DFT results

Within harmonic transition-state theory on optB88-vdW//rev-vdW-DF2, the reaction Mo(N(CH3)2)* → Mo* + N(CH3)2* on Mo(110) precovered with 10.7 O per nm² (1.12 nm² cell) (remark: the same calculation in rev-vdW-DF2 missed its lab check on clean surfaces' barriers; the layer rearranges into a higher form than its reference, and a lower one may exist; the layer has a lower arrangement that the search missed; the barrier may be too high, as the path starts above the reactants' lowest state) is found to have a log10 k_f(200 °C) in s⁻¹ of -2.5, a log10 k_f(300 °C) in s⁻¹ of 0.2 and a log10 k_f(400 °C) in s⁻¹ of 2.1. cyclo[C(CHCH3)CCHCHCH]* + O* → cyclo[C(CHCH2)CCHCHCH]* + OH* on Ru(10-15) was studied in harmonic transition-state theory on rev-vdW-DF2 (remark: this method missed its lab check on barriers), where its log₁₀(k_1/s⁻¹), forward step, per site with θ = 1 for each adsorbed reactant, T = 200 °C equals 3.9, its log₁₀(k_1/s⁻¹), forward step, per site with θ = 1 for each adsorbed reactant, T = 300 °C equals 5.4, its log₁₀(k_1/s⁻¹), forward step, per site with θ = 1 for each adsorbed reactant, T = 400 °C equals 6.4 and its log10(k_rev/s⁻¹) at 300 °C, per site at unit coverages equals 3.2. Within harmonic transition-state theory on optB88-vdW//rev-vdW-DF2, the reaction Rh(cod)(Cp)* → Rh(cod)* + (Cp)* on Rh(211) (cod: 1,5-cyclooctadiene) (remark: the same calculation in rev-vdW-DF2 missed its lab check on barriers) is found to have a log10 k_f(200 °C) in s⁻¹ of 11.5, a log10 k_f(300 °C) in s⁻¹ of 11.8, a log10 k_f(400 °C) in s⁻¹ of 12.0, a log10(k_rev/s⁻¹) at 300 °C, per site at unit coverages of -3.3 and a log10 of the reactive sticking probability at 300 °C of 0.0.